Computed values

According to DD-r2SCAN, a silicon dopant on a hafnium site (SiHf) in baddeleyite-type HfO2 (global-minimum configuration found for each charge state) (remark: not checked against measurements) has a (0/+1) CTL above the VBM of 1.11 eV, a ∂(ε(+1/0) − E_VBM)/∂P of 32 meV/GPa and a pressure coefficient of the (+1/0) transition level relative to the conduction band, as depth below the CBM of -25 meV/GPa.
According to HSE06, iron at an interstitial site (Fe_i) in 4H-SiC (P6_3mc) (spin-polarized, total moment 3 μB at charge state +1 and 2 μB at charge state 0, not the lowest-energy structure but a metastable one at charge state +1) has a (0/+1) CTL above the VBM of 1.68 eV and a (0/+1) CTL below the CBM of 1.46 eV.
According to r2SCAN, P on O's site in InGaZnO4 (P2/m) (with its cations ordered, on the O site with 3 In + 1 Zn neighbours at a mean 2.12 Å, net spin 0 μB at charge +7 and 1 μB at charge +6, in a metastable form at charge +6) (remark: it has rearranged away from the named sites; one charge is never the lowest (negative U); an unsure charge correction; this method missed its lab check) has a (+6/+7) CTL above the VBM of 0.78 eV and a (+6/+7) CTL below the CBM of 1.01 eV.
According to DD-r2SCAN, a mercury dopant on a silicon site (HgSi) in beta-Si3N4 (spin magnetic moments of 1 and 0 μB in charge states -1 and -2, respectively) has a (-2/-1) CTL above the VBM of 2.05 eV and a (-2/-1) CTL below the CBM of 4.90 eV.
At the HSE06 level, a carbon–nitrogen defect pair (C_Si–N_i) in diamond cubic Si (global-minimum configuration found for each charge state) shows a (0/+1) CTL above the VBM of 0.42 eV, a ∂(ε(+1/0) − E_VBM)/∂P of -13 meV/GPa and a pressure coefficient of the (+1/0) transition level relative to the conduction band, as depth below the CBM of -5 meV/GPa.
According to DD-RSH-CAM, a silicon dopant on a sulfur site (SiS) in 2H-MoS2 (P6_3/mmc) (remark: not converged with the cell's size) has a (-1/0) CTL above the VBM of 0.47 eV and a (-1/0) CTL below the CBM of 1.00 eV.